Simulation summary

LaCoZn (space group P-6m2) was studied in PBEsol (remark: doubtful: the cell is unstable against strain in DFT), where its C11 equals 98.38 GPa, its C12 equals 119.5 GPa, its C13 equals 59.23 GPa, its C33 equals 93.56 GPa and its C44 equals 24.02 GPa. Within r²SCAN, Cd2Sn2SSe3 (space group R3m, rhombohedral) is found to have a minimum optical phonon frequency ω_min at the Γ point (imaginary modes negative) of 35.95 cm-1. Cd2HgSTe2 (space group Cm, monoclinic) was studied in PET-OMAD-S (machine-learned potential), where its average volume per atom equals 30.9 Å3/atom. GePb2C2Sn (space group I-4m2, tetragonal) was studied in PET-OMat-S (machine-learned potential), where its minimum optical phonon frequency ω_min at the Γ point (imaginary modes negative) equals 39.72 cm-1. FeRhCoSi (space group F-43m) was studied in HISS, where its theoretical band-gap energy equals 0.00 eV. ZnMgSeS (space group P1, triclinic) (ε_biax = -2.4% in the (001) plane) was studied in PET-MAD-S 1.6 (machine-learned potential), where its strain-induced change in total energy equals 7.616 meV/atom and its mean biaxial stress (tension positive) equals -2.241 GPa. Cd2Ir3Zr2 (space group R-3m, rhombohedral) (ε = +2.4% along [1-100], all other strain components zero) was studied in HSEsol, where its density of states within about 0.2 eV of the Fermi energy equals 0.396 states/eV per atom, its strain-induced change in total energy equals 8.711 meV/atom and its uniaxial stress σ (positive in tension) equals 6.048 GPa. Within LDA, PtAg2Au (space group P4/mmm) is found to have an average volume per atom of 15.8 Å3/atom. CsMgRhCl6 (space group P312) was studied in r²SCAN, where its low-frequency dielectric constant equals 5.3. Within r²SCAN, SrRuP (space group P4/nmm) (-2.4% biaxial strain in the (001) plane) is found to have an average volume per atom of 23.7 Å3/atom. InPtZrLi (space group F-43m, cubic) was studied in r²SCAN, where its theoretical minimum direct band gap equals 1.850 eV. Cu3Sn4 (space group C2/m) (+2.25% shear strain between [100] and [010]) was studied in r²SCAN, where its minimum optical phonon frequency ω_min at the Γ point (imaginary modes negative) equals 67.07 cm-1. Within PET-MAD-S 1.6 (machine-learned potential), CsGaPH (space group P3m1) is found to have an average volume per atom of 22.8 Å3/atom. Within rev-vdW-DF2, Ni4CuRh3 (space group P4/mmm, tetragonal) (with the lattice vectors of Rh3CuAl4) is found to have a theoretical band-gap energy of 0.00 eV. As measured, unstrained InN (P63mc) has a band gap of 0.7 eV (approximate). rocksalt indium(III) nitride (+1% uniaxial strain parallel to [111]) was studied in HSE06, where its theoretical minimum direct band gap equals 1.831 eV, its strain-induced change in total energy equals 1.306 meV/atom and its uniaxial stress σ (positive in tension) equals 3.362 GPa. ZnCa3O4 (space group Cmmm, orthorhombic) was studied in DD-RSH-CAM, where its theoretical minimum direct band gap equals 6.125 eV. monoclinic wolframite-type copper(II) tungstate (space group P2/c, monoclinic) (ε_biax = +2% in the (010) plane) was studied in HSE06 (remark: not the ground state), where its net spin moment equals 0.17 μ_B/atom. ScZrLa2Ge2 (space group Immm, orthorhombic) (at p = 4 GPa) was studied in r²SCAN (remark: without LO-TO splitting), where its maximum zone-center phonon frequency (no LO-TO splitting) equals 252 cm-1. Ca2SSe (space group R3m, rhombohedral) was studied in BLYP, where its average volume per atom equals 26.1 Å3/atom. Within PET-OMat-S (machine-learned potential), Zn2CdBeSe4 (space group Pmm2, orthorhombic) is found to have a minimum optical phonon frequency ω_min at the Γ point (imaginary modes negative) of 46.68 cm-1, an orientation-averaged phonon thermal conductivity at 300 K of 6.976 W/(m·K) and a lattice thermal conductivity (κ_xx + κ_yy + κ_zz)/3 at 300 K with one isotope per element of 7.210 W/(m·K). RuMo2Ti (space group I4/mmm, tetragonal) (with the lattice vectors of TiTa2Ru) was studied in PBEsol, where its phonon-limited basal-plane resistivity at 300 K equals 31.04 micro-ohm cm, its phonon-limited electrical resistivity ρ_c at 300 K equals 48.65 micro-ohm cm, its λ_e-ph equals 0.507 and its electron mean free path at 300 K equals 5.627 nm. Within rSCAN, L12 Co3Ti (space group Pm-3m, cubic) (ε_biax = +0.75% in the (001) plane) (remark: doubtful) is found to have a net spin moment of 0.69 μ_B/atom. Within PET-OMat-S (machine-learned potential), AuKC2 (space group P4/mmm, tetragonal) is found to have an average volume per atom of 24.7 Å3/atom. AuPdRhZr (space group Pmmm, orthorhombic) was studied in MGGAC, where its density of states within about 0.2 eV of the Fermi energy equals 0.232 states/eV per atom and its average Fermi velocity equals 3.330 10⁵ m/s. Ba3MoO6 (space group C2/m) (+0.75% biaxial strain in the (001) plane) was studied in PBEsol, where its average volume per atom equals 16.6 Å3/atom. Within HSE06, Al2GaIn5O12 (space group P1, triclinic) is found to have a theoretical band-gap energy of 3.51 eV. palladium(II) selenate (space group C2/c, monoclinic) was studied in PBEsol (remark: without LO-TO splitting), where its maximum zone-center phonon frequency (no LO-TO splitting) equals 794 cm-1. Within HSE06, La6SbPSe4 (space group C2/m, monoclinic) is found to have an enthalpy of formation of -2.04 eV per atom. Within PBEsol, Al5PAs3Sb (space group R3m, rhombohedral) is found to have an average volume per atom of 23.5 Å3/atom. Zn3Cd2MgSe6 (space group Cm, monoclinic) was studied in DD-RSH-CAM, where its theoretical minimum direct band gap equals 2.363 eV. Within r2SCAN+rVV10, AgAuPtY (space group I-4m2, tetragonal) (+1% uniaxial strain parallel to [001]) is found to have a density of states within about 0.2 eV of the Fermi energy of 0.360 states/eV per atom, an average Fermi velocity of 5.883 10⁵ m/s, a strain-induced change in total energy of 0.547 meV/atom and a uniaxial stress σ (positive in tension) of 1.011 GPa. Within PET-OMat-S (machine-learned potential), RhIrMo2 (space group Pmm2, orthorhombic) is found to have a minimum optical phonon frequency ω_min at the Γ point (imaginary modes negative) of 106.3 cm-1.